Calculated properties

Formula & Space group & System & Method & Remark & Ge off-site displacement Δr [Å] \\
\hline
4H-SiC & - & Ge replacing C, 4H polytype, hexagonal (h) C site, charge +2, 2 unpaired electrons & r2SCAN & rough, as its electronic state depends on the k-points & 0.05 \\
alpha-Al$_{2}$O$_{3}$ & #167 & Ge replacing Al, charge -1 & r2SCAN & - & 0.27 \\